{"compound": "IrTlS2", "space_group": "#166", "method": "r²SCAN+rVV10", "magnetic moment [μB/atom]": 0.00}
{"compound": "GaAs:Zn (N_Zn = 10^20.45 cm⁻³, T_growth = 900 °C, anion share = 0.65)", "method": "VASP (PBEsol with hybrid band edges)", "remark": "in holes, at the solubility limit", "log10 of the doping limit per cubic centimeter": 20.19}